Simulation summary

r²SCAN gives Sn substituting for Al in zinc-blende AlAs (F-43m) (6.25% Sn) (remark: doubtful: the moment doesn't fit the electron count, so bands are partly filled on this k-mesh) a total magnetization of the cell of 0.703 Bohr magnetons and a maximum site-projected spin moment of 0.104 Bohr magnetons.
LDA gives a substitutional silicon impurity at the boron site (site 1 of 2) in ordered In₀.₅Al₁.₅BAs₃ (P1, No. 1) (substitution level 1/4) (remark: doubtful) a total magnetization of the cell of 0.000 Bohr magnetons and a maximum site-projected spin moment of 0.000 Bohr magnetons.
r2SCAN+rVV10 gives a neutral vacant tin site in PdSnSe₃ (C2/m, No. 12) (calculated in a cell of 30 atoms) (remark: doubtful) a total magnetization of the cell of 2 Bohr magnetons.
PBEsol predicts that a substitutional vanadium impurity at the titanium site in Rb₂Cu₂TiS₄ (P4₂/mcm, No. 132) (substitution level 1/4) has a total magnetization of the cell of 1 Bohr magnetons and a maximum site-projected spin moment of 0.817 Bohr magnetons.